{"formula": "bond scission of adsorbed NHNH that gives NHN* and H* on rhodium (111)", "xc": "non-spin-polarized r2SCAN+rVV10//rev-vdW-DF2 in VASP", "remark": "the same calculation in rev-vdW-DF2 missed its lab check; these minima needn't be the lowest", "forward energy barrier measured from the nearest reactant-side minimum along the reaction path [eV]": 0.888, "reverse Ea from the product-side minimum next to the TS [eV]": 0.992}